DFT results

## Al4N2AsSb (P-4m2, no. 115), at the lattice parameters of Ga4N2AsSb
MS-B86bl results
density of states within about 0.2 eV of the Fermi level: 0.238 states/eV per atom

## gold indium antimonide (Au4In3Sb) (I4/mmm, no. 139)
DFT (PBEsol) results
density of states within about 0.2 eV of the Fermi level: 0.406 states/eV per atom

## Co4CuNiAl2 intermetallic (Cmmm, no. 65)
r2SCAN meta-GGA results
density of states within about 0.2 eV of the Fermi level: 0.444 states/eV per atom
spin polarisation near the Fermi level: -32.35 %
largest spin moment on one atom: 1.482 μB

## NbNi2 intermetallic (Immm, no. 71), [001]–[100] shear strain: +2.4%
r2SCAN meta-GGA results
density of states within about 0.2 eV of the Fermi level: 0.701 states/eV per atom
mean Fermi velocity: 3.966 10⁵ m/s
energy relative to the unstrained cell: 1.164 meV/atom
shear stress: 1.160 GPa

## Ti7Ru (I4/mmm)
DFT (PBEsol) results
density of states within about 0.2 eV of the Fermi level: 1.703 states/eV per atom
shear modulus (Hill average): 33.20 GPa
Young's modulus (Hill average): 91.98 GPa
elastic constant C11: 195.8 GPa
elastic constant C12: 101.7 GPa
elastic constant C13: 107.8 GPa

## titanium gallium carbide (Ti3GaC) (Pm-3m, no. 221), (001)-plane biaxial strain: -1.5%
r2SCAN-L results
density of states within about 0.2 eV of the Fermi level: 0.615 states/eV per atom
energy relative to the unstrained cell: 8.139 meV/atom
mean in-plane stress, positive in tension: -6.100 GPa

## vanadium germanide (VGe2) (P6222, no. 180)
r2SCAN meta-GGA results
density of states within about 0.2 eV of the Fermi level: 0.595 states/eV per atom

## BaIn4GeSi2 (P4/mmm, no. 123)
DFT (PBEsol) results
density of states within about 0.2 eV of the Fermi level: 0.435 states/eV per atom

## FeCoGa intermetallic (P63/mmc, no. 194)
LDA (VWN) results
density of states within about 0.2 eV of the Fermi level: 0.805 states/eV per atom
spin polarisation near the Fermi level: -40.48 %
largest spin moment on one atom: 2.322 μB

## HfTaSnTe6 (P3m1), +2% uniaxial strain along [11-20]
rev-vdW-DF2 results
density of states within about 0.2 eV of the Fermi level: 0.588 states/eV per atom
energy relative to the unstrained cell: 2.086 meV/atom
uniaxial stress, positive in tension: 1.124 GPa

## scandium hafnium nitride (Sc2HfN3) (P-3m1, no. 164)
DFT (PBEsol) results
density of states within about 0.2 eV of the Fermi level: 0.173 states/eV per atom

## Pd4Co5 intermetallic (I4/mmm, no. 139), without spin polarization
r2SCAN+SOC results
density of states within about 0.2 eV of the Fermi level: 2.448 states/eV per atom

## V6NiBi2 intermetallic (P-62m, no. 189)
DFT (PBEsol) results
density of states within about 0.2 eV of the Fermi level: 1.153 states/eV per atom
shear modulus (Hill average): 41.63 GPa
Young's modulus (Hill average): 113.5 GPa
elastic constant C11: 198.8 GPa
elastic constant C12: 124.2 GPa
elastic constant C13: 106.0 GPa

## In2Al2P3Sb (R3m, no. 160), (11-20)-plane biaxial strain: -1%
DFT (PBEsol) results
density of states within about 0.2 eV of the Fermi level: 0.092 states/eV per atom
energy relative to the unstrained cell: 1.928 meV/atom
mean in-plane stress, positive in tension: -1.202 GPa

## IrNiPd4 intermetallic (Amm2, no. 38), (001)-plane biaxial strain: +1.5%
TM results
density of states within about 0.2 eV of the Fermi level: 1.391 states/eV per atom
spin polarisation near the Fermi level: -19.51 %
largest spin moment on one atom: 1.051 μB

## MnNbZn6 intermetallic (P4/mmm, no. 123)
r2SCAN meta-GGA results
density of states within about 0.2 eV of the Fermi level: 0.367 states/eV per atom
spin polarisation near the Fermi level: -18.38 %
largest spin moment on one atom: 3.568 μB